Relaxed structures from a DFT study of W on Si's site at the perfect 60° dislocation in Si (Fd-3m)

They can include metastable forms and reference structures, such as a clean host or a free molecule. Learned potentials proposed many of the starting structures, and made any amorphous part.

The defect in the dipole's cell (Si575W, charge +2), relaxed in r2SCAN with forces of up to 0.10 eV/Å left:
576
Lattice="18.2425 -18.9558 -1.0481 21.6862 18.9558 0.6063 0 0 15.3992" pbc="T T T"
Si 23.983 -0.361 -0.234
Si 17.642 -2.762 -0.06
Si 19.805 -16.196 0.013
Si 22.094 -15.399 0.026
Si 15.487 -3.602 0.005
Si 22.165 -3.521 -0.021
Si 24.402 -2.709 0.02
Si 15.435 -15.438 0.056
Si 15.616 -13.087 0.132
Si 22.268 -13.03 0.077
Si 24.545 -12.269 0.119
Si 17.828 -12.25 0.088
Si 17.894 -9.887 0.108
Si 24.602 -9.874 0.12
Si 20.111 -9.074 0.086
Si 13.503 -6.846 0.145
Si 20.078 -6.704 0.055
Si 26.876 -6.654 0.149
Si 15.648 -5.958 0.086
Si 22.298 -5.899 0.061
Si 11.306 -3.178 0.142
Si 13.53 -9.169 0.173
Si 26.861 -9.081 0.185
Si 11.33 -9.912 0.337
Si 29.154 -5.842 0.251
Si 29.219 -3.423 0.286
Si 10.897 -0.93 0.331
Si 31.598 -2.686 0.442
Si 9.136 -6.147 0.476
Si 38.778 -0.418 0.52
Si 32.161 -0.34 0.48
Si 34.452 0.384 0.536
Si 6.921 -6.791 0.597
Si 9.153 -3.861 0.594
Si 34.895 2.717 0.721
Si 5 -2.741 0.759
Si 30.751 3.787 0.894
Si 32.995 6.731 0.874
Si 5.433 -0.406 0.974
Si 7.709 0.312 1.043
Si 1.129 0.417 0.976
Si 30.778 6.082 0.994
Si 8.394 2.62 1.139
Si 28.603 9.857 1.121
Si 28.628 2.979 1.224
Si 10.839 3.285 1.345
Si 10.838 5.737 1.304
Si 26.452 6.786 1.266
Si 13.092 9.043 1.332
Si 26.407 9.114 1.27
Si 24.306 13.078 1.341
Si 24.438 3.623 1.41
Si 17.672 5.91 1.427
Si 24.285 5.968 1.351
Si 13.094 6.621 1.366
Si 19.881 6.715 1.415
Si 19.834 9.079 1.396
Si 15.346 9.851 1.383
Si 22.042 9.893 1.361
Si 15.399 12.244 1.394
Si 22.098 12.252 1.394
Si 17.668 13.019 1.422
Si 24.466 15.429 1.424
Si 29.196 0.736 1.507
Si 15.621 2.72 1.491
Si 22.305 2.754 1.507
Si 17.83 3.544 1.501
Si 17.838 15.388 1.481
Si 20.117 16.194 1.481
Si 13.984 -0.459 1.672
Si 20.596 -0.404 1.691
Si 16.125 0.386 1.658
Si 22.794 0.423 1.684
Si 27.304 -0.553 1.759
Si 18.728 -15.402 1.945
Si 18.781 -3.559 1.88
Si 14.386 -2.809 1.922
Si 20.974 -2.752 1.873
Si 16.485 -16.239 1.966
Si 18.915 -13.041 2.004
Si 21.157 -12.24 2.001
Si 21.221 -9.871 2.012
Si 16.801 -9.095 2.038
Si 23.461 -9.087 2.034
Si 16.754 -6.74 2.012
Si 23.436 -6.707 1.999
Si 18.943 -5.922 1.97
Si 25.675 -5.91 2.049
Si 12.371 -3.911 2.047
Si 25.598 -3.531 1.987
Si 14.572 -12.263 2.068
Si 14.616 -9.926 2.096
Si 27.98 -9.934 2.131
Si 12.442 -6.194 2.12
Si 30.264 -6.681 2.199
Si 27.896 -2.782 2.156
Si 10.236 -9.174 2.297
Si 32.543 -5.916 2.285
Si 32.692 -3.535 2.35
Si 10.236 -6.873 2.364
Si 35.011 -2.778 2.382
Si 31.324 0.66 2.442
Si 5.874 -5.963 2.542
Si 35.477 -0.44 2.456
Si 37.745 0.377 2.463
Si 8.137 -2.95 2.551
Si 5.949 -3.637 2.653
Si 33.958 3.613 2.679
Si 10.852 -0.897 2.777
Si 31.761 2.936 2.771
Si 34.054 5.94 2.776
Si 2.179 -0.386 2.904
Si 4.469 0.41 2.94
Si 8.572 -0.667 2.963
Si 4.942 2.747 3
Si 29.706 6.816 2.958
Si 29.696 9.119 3.024
Si 7.291 3.465 3.066
Si 7.415 5.855 3.102
Si 27.647 3.669 3.242
Si 27.549 6.006 3.175
Si 9.706 6.59 3.208
Si 25.315 9.929 3.187
Si 25.353 12.26 3.245
Si 12.145 2.619 3.324
Si 25.555 2.762 3.309
Si 14.281 5.867 3.311
Si 21.003 5.922 3.339
Si 16.514 6.685 3.34
Si 23.184 6.745 3.279
Si 16.481 9.064 3.316
Si 23.134 9.099 3.274
Si 11.978 9.86 3.255
Si 18.716 9.862 3.321
Si 18.776 12.231 3.344
Si 21.011 13.045 3.325
Si 18.992 2.746 3.443
Si 14.393 3.486 3.381
Si 21.174 3.561 3.416
Si 21.192 15.404 3.397
Si 23.435 16.233 3.371
Si 12.699 0.303 3.502
Si 26.118 0.441 3.55
Si 17.248 -0.421 3.615
Si 19.421 0.402 3.594
Si 23.944 -0.404 3.654
Si 15.501 -3.6 3.849
Si 22.133 -3.556 3.824
Si 17.654 -2.765 3.793
Si 19.8 -16.194 3.864
Si 15.453 -15.437 3.91
Si 22.086 -15.395 3.875
Si 22.262 -13.029 3.927
Si 17.834 -12.254 3.94
Si 20.105 -9.086 3.936
Si 20.063 -6.718 3.903
Si 15.654 -5.956 3.941
Si 22.279 -5.926 3.908
Si 11.23 -2.997 3.855
Si 24.356 -2.752 3.857
Si 15.623 -13.081 3.978
Si 24.538 -12.271 3.968
Si 17.891 -9.891 3.959
Si 24.593 -9.88 3.97
Si 26.853 -9.092 4.038
Si 13.522 -6.873 4.049
Si 26.856 -6.672 4.004
Si 13.547 -9.184 4.052
Si 29.126 -5.837 4.103
Si 29.148 -3.417 4.11
Si 11.34 -9.909 4.194
Si 9.146 -6.099 4.314
Si 31.551 -2.692 4.256
Si 32.147 -0.365 4.348
Si 6.93 -6.757 4.439
Si 9.147 -3.801 4.418
Si 38.788 -0.424 4.382
Si 34.448 0.385 4.387
Si 5.023 -2.742 4.623
Si 34.916 2.723 4.577
Si 33.011 6.739 4.731
Si 1.117 0.42 4.825
Si 30.797 3.78 4.758
Si 30.796 6.077 4.85
Si 5.528 -0.417 4.864
Si 7.875 0.291 4.98
Si 8.425 2.626 5
Si 28.602 9.891 4.967
Si 26.425 6.845 5.06
Si 26.396 9.161 5.088
Si 28.704 2.957 5.223
Si 10.853 3.291 5.205
Si 24.451 3.572 5.231
Si 10.844 5.739 5.162
Si 24.293 5.936 5.181
Si 13.099 6.616 5.225
Si 13.097 9.033 5.198
Si 19.832 9.079 5.243
Si 15.351 9.839 5.243
Si 22.037 9.905 5.197
Si 22.097 12.263 5.239
Si 24.31 13.081 5.188
Si 15.607 2.719 5.336
Si 22.298 2.747 5.345
Si 17.82 3.537 5.345
Si 17.666 5.906 5.274
Si 19.876 6.711 5.258
Si 15.409 12.227 5.26
Si 17.675 13.009 5.279
Si 17.854 15.375 5.346
Si 24.478 15.433 5.281
Si 20.125 16.189 5.338
Si 13.858 -0.503 5.494
Si 20.559 -0.416 5.539
Si 16.03 0.374 5.489
Si 22.723 0.405 5.516
Si 27.262 -0.342 5.59
Si 18.775 -3.57 5.735
Si 20.963 -2.762 5.724
Si 16.493 -16.235 5.826
Si 18.735 -15.403 5.804
Si 18.943 -5.93 5.824
Si 12.301 -3.738 5.811
Si 25.56 -3.515 5.827
Si 14.393 -2.81 5.761
Si 18.917 -13.041 5.861
Si 14.586 -12.278 5.925
Si 21.158 -12.241 5.857
Si 21.218 -9.872 5.866
Si 16.805 -9.097 5.891
Si 23.459 -9.087 5.887
Si 16.757 -6.741 5.865
Si 23.428 -6.706 5.852
Si 12.398 -6.063 5.937
Si 25.665 -5.899 5.901
Si 27.81 -2.656 5.915
Si 14.631 -9.951 5.957
Si 27.977 -9.93 5.985
Si 30.248 -6.658 6.049
Si 10.244 -9.145 6.139
Si 32.533 -5.902 6.129
Si 10.231 -6.843 6.205
Si 32.663 -3.516 6.187
Si 34.999 -2.773 6.224
Si 35.478 -0.436 6.311
Si 37.749 0.381 6.319
Si 31.364 0.641 6.292
Si 5.891 -5.953 6.399
Si 8.2 -2.948 6.424
Si 29.079 0.883 6.357
Si 5.995 -3.624 6.516
Si 33.984 3.619 6.538
Si 31.797 2.932 6.634
Si 34.065 5.945 6.631
Si 2.152 -0.386 6.744
Si 4.426 0.419 6.754
Si 4.935 2.75 6.845
Si 29.703 6.852 6.792
Si 8.774 -0.721 6.92
Si 7.288 3.478 6.908
Si 7.411 5.864 6.949
Si 29.702 9.15 6.864
Si 27.561 3.899 7.008
Si 27.492 6.182 6.994
Si 25.316 9.942 7.03
Si 9.704 6.595 7.06
Si 23.173 6.767 7.088
Si 23.131 9.116 7.103
Si 11.972 9.874 7.108
Si 25.365 12.272 7.091
Si 12.151 2.588 7.184
Si 25.547 2.797 7.163
Si 14.394 3.473 7.238
Si 21.16 3.558 7.25
Si 14.283 5.856 7.168
Si 21.001 5.922 7.181
Si 16.515 6.678 7.194
Si 16.484 9.057 7.173
Si 18.718 9.857 7.174
Si 18.777 12.226 7.201
Si 21.011 13.04 7.179
Si 23.425 16.229 7.22
Si 18.981 2.744 7.285
Si 21.189 15.399 7.255
Si 17.232 -0.42 7.441
Si 12.767 0.278 7.425
Si 19.409 0.4 7.437
Si 25.955 0.442 7.4
Si 23.822 -0.404 7.487
Si 17.647 -2.761 7.643
Si 19.802 -16.198 7.725
Si 22.092 -15.401 7.733
Si 15.491 -3.597 7.708
Si 22.122 -3.556 7.678
Si 24.332 -2.737 7.708
Si 15.456 -15.44 7.773
Si 15.623 -13.087 7.841
Si 22.265 -13.032 7.782
Si 17.831 -12.254 7.795
Si 24.542 -12.27 7.823
Si 17.89 -9.892 7.813
Si 24.595 -9.875 7.824
Si 20.103 -9.086 7.79
Si 13.509 -6.833 7.846
Si 20.06 -6.72 7.759
Si 15.654 -5.95 7.788
Si 22.274 -5.924 7.763
Si 11.31 -3.174 7.843
Si 13.543 -9.152 7.874
Si 26.854 -9.078 7.889
Si 26.853 -6.651 7.852
Si 29.104 -5.763 7.933
Si 29.097 -3.3 7.919
Si 11.343 -9.883 8.039
Si 10.901 -0.926 8.029
Si 31.539 -2.655 8.096
Si 9.14 -6.139 8.178
Si 32.191 -0.345 8.221
Si 6.924 -6.779 8.299
Si 9.156 -3.855 8.294
Si 38.771 -0.419 8.255
Si 34.468 0.384 8.257
Si 34.923 2.718 8.438
Si 5.003 -2.742 8.459
Si 30.779 3.845 8.576
Si 33.017 6.767 8.573
Si 5.434 -0.406 8.674
Si 7.71 0.311 8.742
Si 1.125 0.414 8.695
Si 30.8 6.128 8.684
Si 29.014 0.944 8.818
Si 8.394 2.62 8.839
Si 28.601 9.872 8.824
Si 28.602 3.198 8.925
Si 26.394 6.895 8.928
Si 10.84 3.284 9.047
Si 24.38 3.678 9.006
Si 10.839 5.736 9.008
Si 24.253 6.012 9.009
Si 13.093 9.039 9.045
Si 26.382 9.194 8.952
Si 22.043 9.896 9.046
Si 24.311 13.073 9.038
Si 17.674 5.908 9.126
Si 13.095 6.618 9.073
Si 19.882 6.713 9.107
Si 19.837 9.077 9.093
Si 15.347 9.849 9.092
Si 15.4 12.243 9.109
Si 22.101 12.253 9.088
Si 17.67 13.017 9.131
Si 24.47 15.425 9.124
Si 15.622 2.717 9.192
Si 22.276 2.759 9.186
Si 17.829 3.542 9.198
Si 17.836 15.387 9.2
Si 20.117 16.192 9.193
Si 13.989 -0.457 9.375
Si 20.553 -0.404 9.413
Si 27.145 -0.267 9.371
Si 16.132 0.385 9.362
Si 22.728 0.421 9.404
Si 18.781 -3.563 9.589
Si 14.391 -2.806 9.626
Si 20.973 -2.75 9.585
Si 16.479 -16.241 9.691
Si 18.725 -15.402 9.658
Si 18.915 -13.04 9.713
Si 21.157 -12.236 9.707
Si 21.222 -9.865 9.717
Si 16.795 -9.101 9.742
Si 23.462 -9.074 9.738
Si 16.75 -6.745 9.717
Si 23.437 -6.69 9.703
Si 18.939 -5.925 9.677
Si 12.374 -3.906 9.75
Si 25.569 -3.479 9.677
Si 14.556 -12.273 9.771
Si 14.608 -9.934 9.799
Si 27.978 -9.922 9.832
Si 12.447 -6.188 9.823
Si 25.672 -5.871 9.752
Si 27.795 -2.57 9.787
Si 30.234 -6.621 9.881
Si 10.243 -9.159 9.999
Si 32.522 -5.881 9.978
Si 32.632 -3.492 10.04
Si 31.088 0.671 10.032
Si 10.242 -6.861 10.067
Si 34.972 -2.763 10.078
Si 5.875 -5.961 10.246
Si 35.412 -0.423 10.214
Si 37.705 0.38 10.192
Si 8.139 -2.948 10.252
Si 5.952 -3.635 10.355
Si 31.718 2.894 10.437
Si 33.92 3.593 10.372
Si 10.854 -0.895 10.476
Si 34.035 5.923 10.473
Si 2.187 -0.392 10.612
Si 4.475 0.409 10.643
Si 8.575 -0.666 10.663
Si 4.945 2.747 10.704
Si 29.713 6.838 10.653
Si 29.707 9.138 10.727
Si 7.294 3.467 10.767
Si 27.53 3.929 10.84
Si 7.417 5.859 10.804
Si 27.498 6.206 10.838
Si 25.455 2.975 10.928
Si 9.707 6.597 10.909
Si 11.967 9.898 10.945
Si 25.311 9.941 10.904
Si 12.149 2.619 11.025
Si 14.287 5.864 11.013
Si 20.997 5.928 11.038
Si 16.52 6.683 11.042
Si 23.168 6.771 10.959
Si 16.486 9.062 11.019
Si 23.127 9.116 10.966
Si 18.722 9.858 11.022
Si 18.781 12.227 11.047
Si 25.353 12.267 10.954
Si 21.018 13.036 11.028
Si 18.986 2.746 11.144
Si 14.398 3.484 11.084
Si 21.162 3.568 11.105
Si 21.198 15.396 11.102
Si 23.441 16.225 11.076
Si 12.701 0.303 11.203
Si 25.993 0.72 11.164
Si 17.241 -0.425 11.331
Si 19.41 0.403 11.317
Si 23.935 -0.346 11.368
Si 22.168 -3.521 11.54
Si 17.652 -2.77 11.5
Si 19.806 -16.194 11.568
Si 15.408 -15.442 11.617
Si 22.091 -15.391 11.577
Si 22.267 -13.024 11.629
Si 17.822 -12.254 11.643
Si 20.108 -9.075 11.639
Si 20.076 -6.705 11.607
Si 15.645 -5.968 11.645
Si 22.296 -5.896 11.615
Si 15.499 -3.609 11.554
Si 11.23 -2.995 11.556
Si 24.399 -2.69 11.585
Si 15.605 -13.088 11.682
Si 24.542 -12.261 11.669
Si 17.891 -9.89 11.662
Si 24.599 -9.866 11.671
Si 26.855 -9.07 11.737
Si 26.862 -6.642 11.697
Si 13.525 -9.209 11.753
Si 13.512 -6.892 11.751
Si 29.101 -5.751 11.777
Si 29.094 -3.289 11.809
Si 11.315 -9.947 11.893
Si 31.487 -2.63 11.945
Si 9.147 -6.096 12.017
Si 6.932 -6.756 12.144
Si 9.147 -3.799 12.12
Si 38.785 -0.425 12.084
Si 31.833 -0.264 12.106
Si 34.256 0.407 12.104
Si 5.026 -2.743 12.325
Si 34.855 2.711 12.287
Si 30.702 3.655 12.43
Si 32.961 6.688 12.427
Si 1.117 0.42 12.525
Si 30.745 5.986 12.537
Si 5.537 -0.418 12.564
Si 7.881 0.291 12.679
Si 27.803 0.731 12.685
Si 8.429 2.627 12.7
Si 28.512 2.982 12.687
Si 28.605 9.892 12.672
Si 26.423 6.866 12.805
Si 26.396 9.177 12.817
Si 10.856 3.293 12.904
Si 24.396 3.68 12.902
Si 10.846 5.742 12.859
Si 24.266 6.015 12.883
Si 13.099 6.625 12.917
Si 13.094 9.048 12.881
Si 19.836 9.077 12.947
Si 15.348 9.853 12.935
Si 22.044 9.894 12.909
Si 15.4 12.246 12.947
Si 22.102 12.253 12.945
Si 24.315 13.071 12.903
Si 15.612 2.717 13.04
Si 22.284 2.775 13.046
Si 17.67 5.905 12.979
Si 19.881 6.711 12.965
Si 17.67 13.015 12.973
Si 17.836 15.382 13.035
Si 24.484 15.425 12.987
Si 20.116 16.187 13.033
Si 17.826 3.537 13.052
Si 13.853 -0.506 13.197
Si 16.023 0.371 13.196
Si 22.75 0.444 13.244
Si 20.584 -0.402 13.259
Si 18.785 -3.566 13.439
Si 20.977 -2.748 13.432
Si 16.481 -16.233 13.517
Si 18.728 -15.398 13.497
Si 18.943 -5.929 13.525
Si 12.297 -3.745 13.511
Si 14.388 -2.815 13.462
Si 18.92 -13.034 13.557
Si 14.532 -12.32 13.624
Si 21.164 -12.227 13.554
Si 21.234 -9.852 13.565
Si 16.786 -9.113 13.59
Si 23.479 -9.055 13.587
Si 16.753 -6.751 13.565
Si 23.469 -6.659 13.553
Si 12.393 -6.071 13.637
Si 25.718 -5.826 13.602
Si 25.67 -3.409 13.56
Si 14.607 -9.983 13.657
Si 27.98 -9.923 13.676
Si 30.249 -6.639 13.711
Si 10.238 -9.16 13.837
Si 32.529 -5.879 13.815
Si 27.985 -2.538 13.788
Si 10.227 -6.856 13.904
Si 32.644 -3.486 13.864
Si 34.983 -2.759 13.911
Si 35.422 -0.416 13.97
Si 37.717 0.385 13.998
Si 5.891 -5.955 14.102
Si 8.198 -2.949 14.126
Si 5.994 -3.626 14.219
Si 30.794 0.505 14.153
Si 33.828 3.521 14.237
Si 33.999 5.867 14.327
Si 2.163 -0.387 14.436
Si 4.434 0.42 14.45
Si 31.602 2.768 14.352
Si 4.943 2.751 14.542
Si 29.711 6.82 14.487
Si 8.773 -0.723 14.621
Si 7.292 3.481 14.606
Si 7.415 5.867 14.646
Si 29.702 9.125 14.561
Si 27.605 3.784 14.696
Si 27.528 6.091 14.699
W 28.333 -0.245 14.755
Si 25.489 2.931 14.836
Si 9.707 6.6 14.755
Si 23.183 6.761 14.832
Si 23.136 9.109 14.827
Si 11.973 9.889 14.787
Si 25.326 9.922 14.767
Si 25.369 12.258 14.811
Si 12.15 2.589 14.883
Si 14.393 3.476 14.936
Si 14.282 5.86 14.862
Si 21.005 5.926 14.894
Si 16.515 6.681 14.892
Si 16.481 9.061 14.865
Si 18.716 9.858 14.872
Si 18.774 12.227 14.894
Si 21.011 13.035 14.878
Si 21.187 15.395 14.947
Si 23.424 16.23 14.917
Si 26.095 0.661 15.009
Si 18.994 2.748 14.996
Si 21.175 3.566 14.971
Si 17.234 -0.421 15.143
Si 12.76 0.277 15.125
Si 19.413 0.402 15.143
